{"formula": "La2O6TiV", "sg": "P2_1/c, monoclinic", "case": "at T = 600 K", "xc": "r2SCAN+U", "wavenumber below which vibrational modes carry 50% of the heat current [1/cm]": 52, "wavenumber below which vibrational modes carry 90% of the heat current [1/cm]": 199}